Calculations on the etch step (*Si)2Ge(OH)2 + H2O(g) → (*Si)Ge(OH)3 + *SiH (H2O breaking the Ge-Si back bond; once the site has reacted with 1 H2O) on dimerized Si0.5Ge0.5(100)-(2×1) with all dimer atoms singly capped by hydrogen (at the Ge that starts bonded to O at 1.79, O at 1.80, Si at 2.40 and Si at 2.41 Å, whose 2.41 Å bond breaks, 1.22 nm² cell) with r²SCAN+rVV10 (remark: one random arrangement of the alloy; so low a frequency is only rough) yield a lower limit of the transition-state imaginary vibrational frequency of 72 cm-1.

With HISS, we obtain for N on O's site in amorphous InGaZnO4 (cooled at 270 K/ps) (at an O site originally bonded to Ga at 1.87 Å, Ga at 1.92 Å, In at 2.18 Å, Zn at 2.22 Å) (remark: a learned potential made the glass; not checked against measurements, and a related check on crystals missed; a single hole may be bound too weakly; one site in one model; may include the glass's own relaxation) an effective U of the defect of -0.03 eV.

Calculations on hafnium-site lithium in monoclinic HfO2 [P2_1/c, #14] (charge -3, no free-carrier scattering, 1e20 defects/cm³, averaged over directions) with PBEsol (partly with r²SCAN force constants) + T-matrix and Boltzmann transport (remark: the same calculation in r2SCAN missed its lab check on dopants that give free carriers; the defect's scattering is probably a little low; the host's anharmonic force constants fit less well than usual; rough, as an atom is too loosely held to be harmonic) yield a lattice thermal conductivity κ_L at 200 K of 12.8 W m⁻¹ K⁻¹, a lattice thermal conductivity κ_L at 400 K of 7.37 W m⁻¹ K⁻¹ and a lattice thermal conductivity κ_L at 600 K of 5.36 W m⁻¹ K⁻¹.

With r²SCAN ΔSCF on r²SCAN+rVV10 geometries, we obtain for a C atom (in a molecule with no bond to the surface; bonded to 2 O and C) of intact adsorbed acetic acid on α-cristobalite SiO2 (101) with a trimethylsiloxy grafting density of 2.4 nm⁻² and a surface OH density of 2.4 nm⁻² (coverage 0.61 per nm²) (remark: not checked against measurements; one of several forms of this termination; at best metastable, as a reacted form is lower) an initial-state contribution to the C 1s core-level shift relative to C bonded to 2 O and C in gas-phase AcOH of 0.18 eV.